PET-MAD-S 1.6 (machine-learned potential) run on LuSe8V2Y (space group #82), +1.5% (001) biaxial strain, out-of-plane dimension fixed (remark: without LO-TO splitting) finished: highest Γ-point phonon frequency = 333 1/cm